Calculations on monoclinic Ac2Cs3PmSe6 [C2/m] with r2SCAN+rVV10 yield an electron band mass of 0.52 mₑ. Calculations on tetragonal OSeTh [P4/nmm] with r2SCAN yield a dE_g/dP of -28.1 meV/GPa, a computed volumetric deformation potential of the energy gap of 3.44 eV, a computed volume deformation potential of the minimum direct band gap of 3.44 eV and a bulk modulus (K) of 122 GPa.